Simulation summary

Compound, Space group, Functional, Result
Ag1 Pt2 S3, P-3m1, r²SCAN shifted to the HSE06 gap, static refractive index n(0) 3.95; high-frequency dielectric constant 15.6; refractive index at a wavelength of 589 nm 3.39; birefringence Δn at long wavelengths 0.917; Δn(589 nm) 0.330; direct optical absorption onset E_onset at 1 μm⁻¹ 1.33 eV
ordered Rh2ZnSn0.5Si0.5, P4/mmm, r2SCAN meta-GGA, average imaginary part of the interband relative permittivity (800–2500 nm) 19
Cs1 Cu1 F3, I4/mcm, r2SCAN meta-GGA, Cu–F nearest-neighbor distance 1.85 Å; Cs–F nearest-neighbor distance 3.04 Å
C2 Fe1 N2 Sr2, Ibam, r2SCAN meta-GGA, n-type DOS effective mass 6.0 m0; N_C (300 K) 3.7e+20 cm⁻³; spacing of the two lowest CBs 0.14 eV; effective hole mass 0.99 m0; density-of-states mass m_d* for holes 1.8 m0; N_V (300 K) 6e+19 cm⁻³